Calculated properties

| Compound | System | Method | Remark | Thermodynamic transition level ε(-1/-2) relative to the valence band maximum of amorphous La2O3 [eV] |
|---|---|---|---|---|
| oxygen vacancy near the a-La2O3/a-SiO2 interface | a-SiO2 side, 3.3 Å from interface 1, site with 2 Si nearest neighbors | HISS | one site in one model; a metastable level in HSE06; not converged with the cell's size; the same calculation in HSE06 missed its lab check | 4.01 |